amorphous SiO2 with 4.1 OH per nm², reaction [C2H3O2]* + Ru(C6H6)(chd) → [C2H3O2]Ru(C6H6)* + chd (Ru(C6H6)(chd) = (benzene)(1,3-cyclohexadiene)ruthenium) at a full inhibitor layer of acetic acid (bound by AcOH + OH* → C2H3O2* + H2O; 3.4 per nm²), 1.45 nm² cell, gas at 10 Pa by transition-state theory on r2SCAN+rVV10 (remark: not checked against measurements; from a constrained structure, not a true saddle; one patch of a glass that a learned potential made; the products lie above the transition state; the slab has a lower form; with estimated vibrations) -> log₁₀ of the Arrhenius prefactor for the surface reaction starting from the adsorbed state, in s⁻¹, at 250 °C 12.5, log10[k(250 °C)/s⁻¹] for the adsorbed precursor state reacting -16.7
clean W(110), reaction Hf(NMe2)4 → Hf(NMe2)3* + NMe2* (Hf(NMe2)4 = tetrakis(dimethylamido)hafnium) at a full inhibitor layer of benzaldehyde (bound by benzaldehyde → C7H5O* + ½ H2; 2.0 per nm²), 1.48 nm² cell, gas at 10 Pa by transition-state theory on r2SCAN+rVV10 (remark: not checked against measurements; from a constrained structure, not a true saddle; the inhibitors move aside, over an unknown barrier; with estimated vibrations) -> log₁₀ of the Arrhenius prefactor for the surface reaction starting from the adsorbed state, in s⁻¹, at 250 °C 12.8, log10[k(250 °C)/s⁻¹] for the adsorbed precursor state reacting 3.0
amorphous Al$_2$O$_3$ surface bearing 7.2 OH groups per nm², reaction O-H* + MoOF4 → O-MoOF3* + HF at a full inhibitor layer of aniline (bound by aniline + OH* → C6H6N* + H2O; 4.5 per nm²), less one molecule per cell,, 1.11 nm² cell, gas at 10 Pa by transition-state theory on r2SCAN+rVV10 (remark: not checked against measurements; a higher saddle may lie on the way; one patch of a glass that a learned potential made; the slab has a lower form; with estimated vibrations) -> log₁₀ of the Arrhenius prefactor for the surface reaction starting from the adsorbed state, in s⁻¹, at 400 °C 13.2, log10[k(400 °C)/s⁻¹] for the adsorbed precursor state reacting 2.6
clean Ru(0001), reaction Hf(NMe2)4 → Hf(NMe2)3* + NMe2* (Hf(NMe2)4 = tetrakis(dimethylamido)hafnium) at a full inhibitor layer of ethanol (bound by EtOH → C2H5O* + ½ H2; 5.7 per nm²), less one molecule per cell,, 1.57 nm² cell, gas at 10 Pa by transition-state theory on r2SCAN+rVV10 (remark: not checked against measurements; an unconfirmed saddle; the inhibitors move aside, over an unknown barrier; with estimated vibrations) -> log₁₀ of the Arrhenius prefactor for the surface reaction starting from the adsorbed state, in s⁻¹, at 250 °C 8.6, log10[k(250 °C)/s⁻¹] for the adsorbed precursor state reacting -0.3
amorphous Si$_3$N$_4$ surface with 4.3 NH$_2$ nm⁻² and 4.3 NH nm⁻², reaction N-H* + Mo(MeCp)(CO)2(NO) → N-Mo(CO)2(NO)* + MeCpH (Mo(MeCp)(CO)2(NO) = dicarbonyl(methylcyclopentadienyl)(nitrosyl)molybdenum), 1.16 nm² cell, gas at 10 Pa by transition-state theory on r2SCAN+rVV10 (remark: this method missed its lab check on sticking probabilities; its edge-sharing tetrahedra may be unusually reactive; one patch of a glass that a learned potential made; the slab has a lower form; with estimated vibrations) -> log₁₀ of the Arrhenius prefactor for the surface reaction starting from the adsorbed state, in s⁻¹, at 250 °C 11.9, log10[k(250 °C)/s⁻¹] for the adsorbed precursor state reacting -1.2